Computed values

r2SCAN+U predicts that Ce2NCl2F (Ibam) has an elastic tensor component C11 of 121 GPa, an elastic tensor component C12 of 50.5 GPa, an elastic tensor component C13 of 33.6 GPa, an elastic tensor component C22 of 86.1 GPa, an elastic tensor component C23 of 49.4 GPa and an elastic tensor component C33 of 142 GPa.

r2SCAN predicts that Ba4Sr (I4/m) (remark: elastically unstable) has an elastic tensor component C11 of 12.6 GPa, an elastic tensor component C12 of 7.4 GPa, an elastic tensor component C13 of 6.6 GPa, an elastic tensor component C33 of 13.8 GPa, an elastic tensor component C44 of 8.8 GPa and an elastic tensor component C66 of 6.5 GPa.

r2SCAN predicts that LaNi4B (P6/mmm) has an elastic tensor component C11 of 251 GPa, an elastic tensor component C12 of 106 GPa, an elastic tensor component C13 of 101 GPa, an elastic tensor component C33 of 276 GPa and an elastic tensor component C44 of 63.7 GPa.

r2SCAN gives Pt3Sn2Ge2 (C2/m) an elastic tensor component C44 of 34.7 GPa, an elastic tensor component C55 of 49.0 GPa, an elastic tensor component C66 of 47.8 GPa, an elastic tensor component C15 of -3.4 GPa, an elastic tensor component C25 of -2.4 GPa and an elastic tensor component C35 of 7.5 GPa.

r2SCAN gives LiPr2IrO6 (P2_1/c) an elastic tensor component C46 of 4.3 GPa.

r2SCAN+rVV10 predicts that CoTaTe2 (P2_1/c) has an elastic tensor component C44 of 41.5 GPa, an elastic tensor component C55 of 34.6 GPa, an elastic tensor component C66 of 10.4 GPa, an elastic tensor component C15 of -12.1 GPa, an elastic tensor component C25 of -6.4 GPa and an elastic tensor component C35 of -37.5 GPa.

r2SCAN+rVV10 predicts that La3Bi2Se (P-3m1) has an elastic tensor component C11 of 101 GPa, an elastic tensor component C12 of 31.2 GPa, an elastic tensor component C13 of 45.8 GPa, an elastic tensor component C33 of 85.0 GPa, an elastic tensor component C44 of 50.7 GPa and an elastic tensor component C14 of 20.6 GPa.

r2SCAN predicts that orthorhombic MnNiGe (Pnma) has an elastic tensor component C11 of 168 GPa, an elastic tensor component C12 of 96.1 GPa, an elastic tensor component C13 of 86.3 GPa, an elastic tensor component C22 of 146 GPa, an elastic tensor component C23 of 84.6 GPa and an elastic tensor component C33 of 242 GPa.

r2SCAN gives ZrTiIr2Sb2 (Pm) an elastic tensor component C44 of 76.1 GPa, an elastic tensor component C55 of 76.9 GPa, an elastic tensor component C66 of 68.5 GPa, an elastic tensor component C15 of 0.1 GPa, an elastic tensor component C25 of -0.1 GPa and an elastic tensor component C35 of -0.2 GPa.

r2SCAN predicts that Mg7Si8O22(O2) (C2/m) has an elastic tensor component C11 of 147 GPa, an elastic tensor component C12 of 50.6 GPa, an elastic tensor component C13 of 38.1 GPa, an elastic tensor component C22 of 196 GPa, an elastic tensor component C23 of 69.7 GPa and an elastic tensor component C33 of 203 GPa.

r2SCAN gives ZrFe4Pt (F-43m) an elastic tensor component C11 of 266 GPa, an elastic tensor component C12 of 125 GPa and an elastic tensor component C44 of 91.4 GPa.

r2SCAN predicts that K2N2SO5 (Pnma) has an elastic tensor component C44 of 12.0 GPa, an elastic tensor component C55 of 17.4 GPa and an elastic tensor component C66 of 11.5 GPa.

r2SCAN predicts that BaCuMgF7 (P2_1/c) has an elastic tensor component C44 of 37.1 GPa, an elastic tensor component C55 of 37.6 GPa, an elastic tensor component C66 of 42.5 GPa, an elastic tensor component C15 of 9.4 GPa, an elastic tensor component C25 of -5.5 GPa and an elastic tensor component C35 of 6.1 GPa.

r2SCAN predicts that CuNbS2 (P6_3/mmc) has an elastic tensor component C11 of 163 GPa, an elastic tensor component C12 of 42.5 GPa, an elastic tensor component C13 of 69.4 GPa, an elastic tensor component C33 of 389 GPa and an elastic tensor component C44 of 12.9 GPa.

r2SCAN+rVV10 predicts that Ni2VTe3 (P21/m) has an elastic tensor component C44 of 34.3 GPa, an elastic tensor component C55 of 20.2 GPa, an elastic tensor component C66 of 17.1 GPa, an elastic tensor component C15 of 4.5 GPa, an elastic tensor component C25 of 3.4 GPa and an elastic tensor component C35 of 23.6 GPa.

r2SCAN gives LaCuMgS3 (P2_1/m) an elastic tensor component C44 of 36.2 GPa, an elastic tensor component C55 of 37.4 GPa, an elastic tensor component C66 of 41.0 GPa, an elastic tensor component C15 of -14.1 GPa, an elastic tensor component C25 of -3.6 GPa and an elastic tensor component C35 of -9.9 GPa.

r2SCAN predicts that CsCl-type ScSb (remark: elastically unstable) has an elastic tensor component C11 of 62.3 GPa, an elastic tensor component C12 of 78.6 GPa and an elastic tensor component C44 of -58.4 GPa.

r2SCAN gives CaAsP (Cc) an elastic tensor component C44 of 36.8 GPa, an elastic tensor component C55 of 34.5 GPa, an elastic tensor component C66 of 35.6 GPa, an elastic tensor component C15 of 0.6 GPa, an elastic tensor component C25 of -7.8 GPa and an elastic tensor component C35 of -11.6 GPa.

r2SCAN predicts that Ti3VFe8 (R3m) has an elastic tensor component C11 of 269 GPa, an elastic tensor component C12 of 89.2 GPa, an elastic tensor component C13 of 71.1 GPa, an elastic tensor component C33 of 290 GPa, an elastic tensor component C44 of 75.2 GPa and an elastic tensor component C14 of -25.3 GPa.

r2SCAN+U predicts that BaMn(PO4)F2 (P21/c) has an elastic tensor component C46 of -13.9 GPa.

r2SCAN+rVV10 predicts that CoTa2Se6 (P-1) has an elastic tensor component C11 of 163 GPa, an elastic tensor component C12 of 10.6 GPa, an elastic tensor component C13 of 23.6 GPa, an elastic tensor component C22 of 39.2 GPa, an elastic tensor component C23 of 17.4 GPa and an elastic tensor component C33 of 143 GPa.

r2SCAN gives Ni3PtSi4 (P2_1/m) an elastic tensor component C11 of 298 GPa, an elastic tensor component C12 of 160 GPa, an elastic tensor component C13 of 111 GPa, an elastic tensor component C22 of 254 GPa, an elastic tensor component C23 of 149 GPa and an elastic tensor component C33 of 264 GPa.

r2SCAN gives NaAuS4O14 (P2_1/c) an elastic tensor component C46 of 0.0 GPa.

r2SCAN predicts that Sc2TiZn (P4/mmm) has an elastic tensor component C11 of 130 GPa, an elastic tensor component C12 of 30.8 GPa, an elastic tensor component C13 of 62.3 GPa, an elastic tensor component C33 of 103 GPa, an elastic tensor component C44 of 72.8 GPa and an elastic tensor component C66 of 41.4 GPa.